First-principles data

Compound & Symmetry & System & Functional & Remark & Result \\
\hline
gas-phase reaction AsHMe2 → AsMe2 + H & - & - & ωB97M-V//PBE0-D3(BJ) & - & ΔH_diss(298 K) of the bond 299.7 kJ/mol; reaction Gibbs free energy at 298 K and 1 bar 266 kJ/mol; reaction Gibbs free energy at 500 K and 1 bar 242 kJ/mol; reaction Gibbs free energy at 700 K and 1 bar 218 kJ/mol \\
SiCl(CH₃)₃ adsorbed on the Ru(0001) surface & - & - & rev-vdW-DF2 & this method missed its lab check on binding energies & Gibbs free energy change on adsorption (harmonic) at 200 °C and 10 Pa 0.48 eV; Gibbs free energy change on adsorption (harmonic) at 300 °C and 10 Pa 0.71 eV; Gibbs free energy change on adsorption (harmonic) at 400 °C and 10 Pa 0.94 eV \\
Al-substituted polar orthorhombic Hf₀.₅Zr₀.₅O₂ with Al on 12.5% of cation sites and 3.12% of the O sites vacant to compensate it & - & (111)-oriented film at 0% biaxial strain, single Hf₁₄Zr₁₄Al₄O₆₂ special quasirandom structure & GGA-PBEsol & not checked against measurements; a more distorted form of the stress-free polar phase is lower & unit-cell dimension a 5.216 Å; lattice parameter b 4.988 Å; unit-cell parameter c 5.031 Å \\
monoclinic HfO2 & P21/c & Pd on Hf's site, net spin 1 μB at charge -3 and 0 μB at charge -4 & DD-r2SCAN & it has rearranged away from the named sites & mass-weighted structural difference ΔQ = (Σ mi ΔR_i²)^½ between charge states -3 and -4 12.91 amu^½ Å; largest atom displacement on changing charge state, -3/-4 1.10 Å \\
reaction AlCpI* → Al(Cp)* + I* on Al/Ir-terminated IrAl(110) & - & - & harmonic transition-state theory on r2SCAN+rVV10//rev-vdW-DF2 & the same calculation in rev-vdW-DF2 missed its lab check on barriers; the saddle has no imaginary mode on a rigid slab; close to its periodic image, so may depend on the cell's size & lg(k_fwd/s⁻¹) at 200 °C 5.2; lg(k_fwd/s⁻¹) at 300 °C 6.4; lg(k_fwd/s⁻¹) at 400 °C 7.3; log10 of the reverse rate coefficient in s⁻¹ per surface site at 300 °C, for unit coverages of the reacting species 4.9 \\
short-circuited W(110)/HfO₂(001)/W(110) capacitor with a polar Pca2_1 film & - & 6 cation monolayers, bcc tungsten epitaxially strained to the film, atomically sharp interfaces, single domain, P measured from cubic fluorite & PBEsol with a finer k-mesh on r2SCAN+rVV10 geometries & the same calculation in HSE06 missed its lab check; the film is so thin that its interfaces distort its middle & EC − EF at the interface that the polarisation points away from 1.64 eV; electron SBH at the interface on the head side of the polarization vector 1.88 eV; p-type Schottky barrier with polarisation pointing away from the interface 2.80 eV; Φp (P pointing toward the interface) 2.55 eV \\
As₄MgRh₆ & P6̄m2, No. 187 & r2SCAN-relaxed structure & PBEsol + Boltzmann transport with a constant relaxation time & the same calculation in r2SCAN missed its lab check on Hall coefficients for a constant mean free path & ordinary Hall coefficient R0 at 295 K in a weak field parallel to a (negative for electron-like carriers) 0.746 ×10⁻¹⁰ m³/C; 295 K low-field ordinary Hall coefficient (B along c, electrons negative, holes positive) 4.92 ×10⁻¹⁰ m³/C; directional mean of the ordinary Hall coefficient for ωcτ ≪ 1 at 295 K (RH < 0 for electrons) 2.14 ×10⁻¹⁰ m³/C \\
hydroxylated monoclinic ZrO2(-111), with 4.5 bridging OH per nm² & - & reaction O-H* + SiMe2(NMe2)2 → O-SiMe2(NMe2)* + HNMe2 (SiMe2(NMe2)2 = bis(dimethylamino)dimethylsilane), 1.33 nm² cell & optB88-vdW//r2SCAN+rVV10 & not checked against measurements & reaction energy to the adsorbed products, relative to the separated reactants -2.05 eV; ΔE, separated reactants → separated products -1.57 eV; energy required to desorb the gaseous product 0.48 eV \\